When NiCuGe3O8 (space group Cm) (-0.75% biaxial strain in the (100) plane) is calculated with DFT-PBEsol (remark: without LO-TO splitting), the top optical phonon is 714 cm⁻¹.
When NbS (space group P-6m2) is calculated with rev-vdW-DF2 (remark: without LO-TO splitting), the top optical phonon is 364 cm⁻¹.
We ran HSE06+D3(BJ) on PtNa2I6 (space group R-3) (+3% uniaxial strain along [11-20]) (remark: without LO-TO splitting) and found that its top optical phonon is 190 cm⁻¹.
When W3S8O (space group Cmmm) (at 4 GPa) is calculated with DFT-HSE06 (remark: without LO-TO splitting), the top optical phonon is 553 cm⁻¹.